Calculated properties

zinc blende indium monophosphide, V_{P} defect, N↑ − N↓ equivalent to 0 μB at q = +3 and 1 μB at q = +2 | r²SCAN (remark: one charge is never the lowest (negative U)) | ΔQ in the one-dimensional configuration coordinate diagram (+3/+2) 7.23 amu^½ Å | largest shift in atomic position between the relaxed +3 and +2 charge states 0.35 angstrom
β-trisilicon tetranitride, Ti_{Si} defect, N↑ − N↓ equivalent to 1 μB at q = -1 and 2 μB at q = -2 | HSE06 (remark: such values missed their lab check) | PL band width W(0 K) for hole capture by the -2 state 0.53 eV
bare RuAl(110), surface Ru atom (bonded to 6 Al and 4 Ru, and to 2 F of the adsorbate; 0.1 Å above the adsorbate-free surface's top heavy atom) beside reacted hexafluorobutadiene (split into 3 × F (on Al and Ru) and C4F3 (on Al and Ru)), coverage 1.00 per nm² | RPBE ΔSCF on r²SCAN+rVV10 geometries (remark: its lab check passed, but had no case like this; its calibration, in a metal, may not carry over; other products may be lower) | Ru 3d5/2 BE (vs. E_F, one-point calibration to experiment) 278.75 eV
fragmentation of adsorbed CCHCHCHC into CHCHC and CHC adspecies on Al-terminated Al3Ti(110) | optB88-vdW//rev-vdW-DF2 (remark: the same calculation in rev-vdW-DF2 missed its lab check) | energy barrier for the surface reaction from the adsorbed initial state 1.16 eV
two-atom system of uncharged C and K in free space, lowest electronic state found, head-on collision, vs. center-of-mass energy | scalar-relativistic PBE0 (remark: not checked against measurements) | r_min(E = 1 eV) 1.716 angstrom | r_min(E = 3 eV) 1.516 angstrom | r_min(E = 10 eV) 1.211 angstrom | r_min(E = 30 eV) 0.972 angstrom | r_min(E = 100 eV) 0.739 angstrom | r_min(E = 300 eV) 0.518 angstrom
Pca2₁ HfO2 with 3.12% Ca on cation sites, compensated by vacancies on 1.56% of O sites, (001) film, -3% biaxial strain, Hf31CaO63 SQS cell, homogeneous polarization switching via the tetragonal phase | LDA (remark: the same calculation in r2SCAN+rVV10 missed its lab check; real films switch at far lower fields) | E_c,int from the path's maximum slope, forward direction 14.2 MV/cm | ideal coercive field from the steepest point of the switching energy profile, backward 11.9 MV/cm
amorphous mixed oxide of indium, gallium and zinc in the atomic proportions 2:1:2, Zn atom (neighbours O at 1.93, 1.96, 2.03 and 2.06 Å; nearest metal Zn at 2.97 Å; 2.26 Å from the defect) at an O vacancy (charge +2; the missing O was bonded to 1 In, 1 Ga and 1 Zn; nearest metals Zn at 2.3 Å, Ga at 2.7 Å, In at 3.0 Å, In at 3.1 Å and Ga at 3.4 Å) | r²SCAN (remark: not checked against measurements; a learned potential made the glass; without the cell's charged background, about 0.2 eV higher per unit of positive charge; with the core hole its sign may differ) | initial-state Zn 1s binding energy relative to the average for zinc in the defect-free film 0.27 eV | initial-state Zn 1s core-level shift (CLS) from the same atom's binding energy in the pristine structure 0.52 eV
a free-standing (011) film of 8 cation layers cut from polar orthorhombic (Pca21) ZrO2, polar axis c, with 2 × (F⁻ added on the positive face and O replaced by F on the negative face) per 38 Å² cell | r²SCAN+rVV10 (remark: not checked against measurements; includes the effect of the field from its faces' net charge; it may have no barrier to the lower form; only metastable) | slab excess energy over the bulk crystal and isolated HF and H2O at 0 K, divided by the combined area of both faces 0.747 J/m^2 | relative energy (references: monoclinic P21/c bulk, free HF and free H2O, 0 K) 255.3 meV per cation | excess energy over the most stable geometry identified for the same slab 8 meV per cation
the gas-phase ion-pair formation e⁻ + Mo(CO)5(CNMe) → Mo(CO)4(CNMe)⁻ + CO⁺ + e⁻, CNMe: methyl isocyanide | PBE0-D3(BJ)//ωB97X-D3(BJ) (remark: not checked against measurements) | thermochemical onset at 0 K 14.21 eV
the gas-phase dissociation C5F10O⁻ → (CF3)2CFCO⁻ (as loosely held pieces) + CF3, parent molecule: perfluoro(3-methyl-2-butanone) | ωB97M-V//ωB97X-D3(BJ) (remark: not checked against measurements) | 0 K dissociation energy 2.40 eV
short-circuited Au(001)/KNbO3(001)/Au(001) capacitor with a tetragonal P4mm film, 17 cation planes thick, ending in KO, fcc Au strained to fit the film, abrupt single-domain model | LDA on r²SCAN+rVV10 geometries (remark: not checked against measurements; a band edge is near the Fermi level in r2SCAN+rVV10, so carriers may spill into the film) | out-of-plane E-field in the film (negative if depolarizing) -1.1 MV/cm
low-density amorphous InGaZnO4 (5.24 g/cm³), O atom (bonded to 1 Ga and 3 Zn; 2.88 Å from the defect) at an O vacancy holding two H (charge 0; as two H on metals; the missing O was bonded to 2 In and 2 Zn; nearest metals Zn at 2.1 Å, In at 2.2 Å, Zn at 2.6 Å, In at 3.2 Å and Ga at 3.4 Å) | r²SCAN (remark: such values missed their lab check; a learned potential made the glass; includes a lasting rearrangement of the glass) | C_Q (e²qQ/h) of ¹⁷O -3.03 MHz | electric-field-gradient (EFG) asymmetry η 0.57
dissociation step *CCC → *C2 + *C on the Si-terminated (10-12) facet of TaSi2 | harmonic transition-state theory on optB88-vdW//rev-vdW-DF2 (remark: the same calculation in rev-vdW-DF2 missed its lab check on barriers; the surface itself rearranges) | 200 °C forward rate constant, log10(k/s⁻¹) -6.6 | 300 °C forward rate constant, log10(k/s⁻¹) -3.2 | 400 °C forward rate constant, log10(k/s⁻¹) -0.7 | base-10 logarithm of the per-site reverse rate constant in s⁻¹ at 300 °C and unit coverages 4.0
SiO2(101) surface (α-cristobalite) bearing 4.9 OH/nm² as single silanols, reaction O-SiH(NMe2)2* → O-SiH(NMeCH2)* + HNMe2 (hydrogen transfer between ligands; following O-H* + SiH(NMe2)3 → O-SiH(NMe2)2* + HNMe2; the grafted Si is bonded to one O of the surface), surface supercell of 1.63 nm² | r²SCAN+rVV10 (remark: not checked against measurements; a lower path may exist; other bonds change too) | E_b,rev referenced to the adsorbed products 1.17 eV
displacement of 2 H2O from aqueous [In(H2O)6]³⁺ by one C9H6NO⁻ anion to form [In(C9H6NO)(H2O)4]²⁺, ligand, in any protonation state: 8-hydroxyquinolinate | ωB97M-V/SMD//B3LYP-D4 with no outer waters (remark: this method missed its lab check; the method's mean absolute error on like measurements is 8.1 log units; a structure keeps a stray imaginary mode) | lg K for complex formation at 25 °C 24.0 | Δ_rG° at 25 °C -137.0 kJ mol⁻¹
Rh(C2H4)2Cp adsorbed on Rh(111) | rev-vdW-DF2 | shortest C–Rh bond length between adsorbate and surface 2.24 angstrom | maximum Rh-C bond length within the adsorbate 2.42 angstrom | length of the longest C-C bond within the adsorbed species 1.48 angstrom
Si(111), with one H on each top Si atom, etch step (*Si)GeF3 + F(g) → *Si• + GeF4(g) (F• breaking the last Ge-Si back bond, from the Ge side), 1.15 nm² cell | r²SCAN+rVV10 (remark: not checked against measurements) | energy of reaction between the separated reactants and the separated products -2.20 eV
Ru2Al3 (I4/mmm), Al–vacancy pair on the Ru sublattice | RPBE (remark: the same calculation in r2SCAN missed its lab check on diffusion in compounds; uses lower magnetic states in which it wasn't relaxed) | E_f,eff (300 °C, stoichiometric composition) 3.34 eV
La-doped wurtzite AlN with La on 33.3% of cation sites, (0001) epitaxial film, +1% biaxial strain, alloy modeled by one Al32La16N48 SQS | r²SCAN+rVV10 (remark: not checked against measurements) | a 3.411 angstrom | lattice parameter c 5.355 angstrom
gas-phase dipolar dissociation e⁻ + MoCl(CO)2 → MoCl(CO)⁻ + CO⁺ + e⁻ | B2GP-PLYP-D3(BJ)//ωB97X-D3(BJ) (remark: not checked against measurements; a ground state's spin is unsure) | thermochemical onset at 0 K 14.16 eV
the reaction Ti(N(CH3)2)2Cl2* + H* → Ti(N(CH3)2)Cl2* + HN(CH3)2* on Al-terminated γ-TiAl(110) | RPBE//rev-vdW-DF2 | activation barrier with respect to the separately adsorbed reactants 1.45 eV
fourth transition state in the aqueous cleavage of the Si-N bond of Si(NH2)3-N(SiH3)2 (a cluster model of silicon nitride) by HF, 3 further explicit waters, etchant at 1 mol/L, associative path; at this point: 2 H transfers | ωB97M-V/SMD//B3LYP-D4 | Si(central)–N(leaving) Wiberg index 0.38 | IAO charge on the central Si atom 1.75 e | IAO partial charge of the leaving nitrogen atom -1.10 e
amorphous mixed oxide of indium, gallium and zinc in the atomic proportions 10:1:1, O atom (neighbours Zn at 1.99 Å (which has 4 O), In at 2.17 Å (5 O), In at 2.28 Å (6 O), In at 2.38 Å (6 O); 2.6 Å from the defect) at an O vacancy (charge +2; the missing O was bonded to 3 In; nearest metals In at 2.4 Å, In at 2.6 Å, In at 2.9 Å, In at 2.9 Å and Zn at 3.2 Å), 1 eV broadening, energies calibrated against the measured ZnO peak | r²SCAN with half a core hole (remark: not checked against measurements; a learned potential made the glass) | O K-edge XAS peak cross-section (1st of 2 peaks) 1.22 Mb | oxygen K-edge photoabsorption cross section at peak 2 of 2 0.89 Mb
Ta2N (tantalum heminitride) (P-31m), diffusion of interstitial oxygen, at the top of the highest barrier on the 3D diffusion pathway, 4 Ta and 3 N neighboring O | r²SCAN | minimum O-Ta distance 1.97 angstrom | minimum O-N distance 2.34 angstrom | distance from O to the nearest ideal Ta lattice site 1.76 angstrom | jump length of O 1.90 angstrom